Simulation summary

CaLiGe2 [Pnma], crystal structure from r2SCAN, cell edges b, a, c in order of increasing length | r²SCAN with spin–orbit coupling + Boltzmann transport with a constant relaxation time (remark: the same calculation in r2SCAN missed its lab check on Hall coefficients for a constant mean free path; so anisotropic that a polycrystal's value can lie far from the mean) | ordinary Hall coefficient for B ∥ a and ω_cτ ≪ 1 at 295 K (R_H < 0 for electrons): 4.91 ×10⁻¹⁰ m³/C | weak-field ordinary Hall coefficient at 295 K with the magnetic field along the b axis: 14.5 ×10⁻¹⁰ m³/C | R_H (ordinary, B → 0, B ∥ c, T = 295 K, negative if electron-like): 5.32 ×10⁻¹⁰ m³/C | directionally averaged low-field Hall coefficient R_0 at T = 295 K: 8.23 ×10⁻¹⁰ m³/C
Si-terminated fluorite NiSi2(111) with one surface Ni vacancy per cell, cut with its top layer 0.78 Å above the next (Ni) layer, 151 Å² surface cell | LAK + Boltzmann transport (remark: the same calculation in r2SCAN missed its lab check on pure metals) | diffusivity of surface scattering, 1 - p (0 if perfectly specular): 0.582 | (ρ − ρ_bulk)·d per surface of a thick film: 18.23 μΩ cm nm | diffuse scattering cross section per defect: 10.8 Å² | increase in ρt over the clean surface, normalized to 1 defect per nm²: 3.38 μΩ cm nm
β-Ga2O3, missing Ga atom, gallium site having 4 oxygen neighbours, mean distance 1.84 Å, excess of spin-up over spin-down worth 2 μB at charge +1 and 1 μB at charge 0 | HISS (remark: the same atoms are lower as another defect; one charge is never the lowest (negative U); such values missed their lab check) | full width at half maximum of the emission band at 0 K for electron capture at charge +1: 0.55 eV
amorphous In-Ga-Zn oxide (In:Ga:Zn = 3:1:2), O atom (neighbours Zn at 1.90 Å (which has 4 O), In at 2.03 Å (6 O), In at 2.05 Å (6 O)), defect-free, quenched sample 4, rearranged to a lower form, 1 eV broadening, energy scale calibrated to ZnO's measured peak | r²SCAN with half a core hole (remark: such values missed their lab check; a learned potential made the glass) | O K-edge onset energy (σ = 0.25 Mb): 531.51 eV | centre of gravity of the oxygen K-edge X-ray absorption spectrum over 528–548 eV: 538.56 eV | O K-edge XAS peak position (1st of 2 peaks): 533.2 eV | E_peak (O K-edge XAS, 2nd of 2 peaks): 539.4 eV